(100)-oriented MoF₃ surface (Pm-3m) | r2SCAN+U (remark: may be polar) | surface energy 1.19 J/m²
(010)-oriented orthorhombic BaSi₂ surface (Pnma) | r2SCAN | surface energy 0.54 J/m²
NiPt (Pmma), (201) surface | r2SCAN | surface energy 2.06 J/m²
(100)-oriented Cr3Si-type Nb₃Al surface | PBEsol | surface energy 2.34 J/m²
(101)-oriented CsK₂CuGe₄ surface (Pnma) | r2SCAN | surface energy 0.35 J/m²
(210)-oriented Fr₃OI surface (Pm-3m) | r2SCAN | surface energy 0.15 J/m²
(100)-oriented Cs₃SbTe₄ surface (I-43m) | r2SCAN+rVV10 | surface energy 0.25 J/m²
(100)-oriented BiPa₂S₆ surface (C2/m) | r2SCAN+rVV10 | surface energy 0.19 J/m²
(013)-oriented AlTe₂I surface (I2₁2₁2₁) | r2SCAN | surface energy 0.10 J/m²
(02-21)-oriented Be₃B₁₄ surface (R3m) | r2SCAN | surface energy 1.73 J/m²
Mn2Fe3 (Cmme), (041) surface | r2SCAN | surface energy 2.03 J/m²
(100)-oriented SrCr₄N₄ surface (I4/m) | r2SCAN | surface energy 1.43 J/m²
BiUO4 (R-3m), (10-11) surface | r2SCAN | surface energy 0.76 J/m²
CdPbAs8 (P-1), (10-1) surface | r2SCAN+rVV10 | surface energy 0.48 J/m²
Nb2V5BeSiB4 (P4/mcc), (103) surface | r2SCAN | surface energy 3.05 J/m²
(21-30)-oriented AlAsO₄ surface (P-62c) | r2SCAN+rVV10 | surface energy 0.09 J/m²